Simulation summary

Q: What does GGA-PBE give for tetragonal iron cobalt boride (FeCoB2) [I-4m2] ((001) plane strained biaxially by -2.25%, remaining dimensions unchanged)?
A: The avg. NN distance rNN is 1.933 Å, the shortest B nearest-neighbour distance is 1.781 Å and the d_max from B to its first coordination shell is 1.781 Å.

Task: estimate the GGA-PBEsol result for cubic NaCsGeF6 [F-43m] (with the lattice vectors of NaTlGeF6).
Answer: avg. NN distance rNN 1.998 Å and mean Cs-site bond distance (CN = 12) 2.937 Å

Q: What does GGA-PBEsol give for TaNbO5 [Pm] (+2% uniaxial strain along [100], other dimensions held)?
A: The avg. NN distance rNN is 1.926 Å, the shortest Ta nearest-neighbour distance is 1.929 Å and the d_max from Ta to its first coordination shell is 2.151 Å.

Task: estimate the GGA-PBEsol result for cubic RuTi intermetallic [Pm-3m] (with the lattice vectors of RuAl).
Answer: avg. NN distance rNN 2.577 Å and mean Ti-site bond distance (CN = 8) 2.577 Å

Q: What does GGA-PBEsol give for hexagonal WO3 [P6/mmm] ((10-10) plane strained biaxially by -3%, remaining dimensions unchanged)?
A: The avg. NN distance rNN is 1.867 Å, the shortest O nearest-neighbour distance is 1.847 Å and the d_max from O to its first coordination shell is 1.898 Å.

Q: What does GGA-PBE give for rhombohedral indium gallium aluminum oxide (In2GaAlO6) [R3] ([1-100]–[0001] shear strain: +1.5%)?
A: The avg. NN distance rNN is 1.973 Å, the shortest O nearest-neighbour distance is 1.899 Å and the d_max from O to its first coordination shell is 2.303 Å.

Q: What does GGA-PBEsol give for monoclinic hafnium cobalt nickel silicide (HfCoNi2Si4) [Pm] (+2% uniaxial deformation along [100], cell otherwise fixed)?
A: The avg. NN distance rNN is 2.329 Å, the shortest Co nearest-neighbour distance is 2.198 Å and the d_max from Co to its first coordination shell is 2.445 Å.

Q: What does GGA-PBE give for W4MoN5 [Cm] (+2% uniaxial strain along [100], other dimensions held)?
A: The avg. NN distance rNN is 2.186 Å, the shortest W nearest-neighbour distance is 2.152 Å and the d_max from W to its first coordination shell is 2.259 Å.

Task: estimate the GGA-PBEsol result for tetragonal niobium phosphide (NbP) [I41md] ((100) plane strained biaxially by -2.4%, remaining dimensions unchanged).
Answer: avg. NN distance rNN 2.478 Å, shortest Nb nearest-neighbour distance 2.471 Å and d_max from Nb to its first coordination shell 2.487 Å

Q: What does GGA-PBEsol give for cubic cesium sodium scandium bromide (Cs2NaScBr6) [Fm-3m] (with the lattice vectors of Cs2NaScI6)?
A: The avg. NN distance rNN is 3.043 Å and the mean Br-site bond distance (CN = 2) is 2.963 Å.

Task: estimate the GGA-PBEsol result for tetragonal strontium zirconium oxide (Sr3Zr2O7) [I4/mmm] (with the lattice vectors of Sr3Ti2O7).
Answer: avg. NN distance rNN 2.093 Å and mean Zr-site bond distance (CN = 6) 1.980 Å

Task: estimate the GGA-PBE result for orthorhombic Pt2GeSi [Pmm2] (with the lattice vectors of Ni2GeSi).
Answer: avg. NN distance rNN 2.383 Å and mean Pt-site bond distance (CN = 8) 2.448 Å

Task: estimate the PBE+D3(BJ) result for trigonal Nb2SSe3 [P-3m1] (with the lattice vectors of Mo2SSe3).
Answer: avg. NN distance rNN 2.524 Å and mean Nb-site bond distance (CN = 6) 2.536 Å

Q: What does GGA-PBE give for tetragonal yttrium titanium aluminum oxide (YTiAl2O6) [I-42m] (with the lattice vectors of YLuAl2O6)?
A: The avg. NN distance rNN is 1.968 Å and the mean Ti-site bond distance (CN = 4) is 2.149 Å.

Task: estimate the PBE+D3(BJ) result for orthorhombic ScB5P6 [Amm2] (with the lattice vectors of AlB5P6).
Answer: avg. NN distance rNN 1.876 Å and mean Sc-site bond distance (CN = 3) 2.254 Å

Q: What does r²SCAN give for TaWN2 [Cm] (+1.6% biaxial strain in the (001) plane, other dimensions held)?
A: The avg. NN distance rNN is 2.027 Å, the shortest Ta nearest-neighbour distance is 2.011 Å and the d_max from Ta to its first coordination shell is 2.113 Å.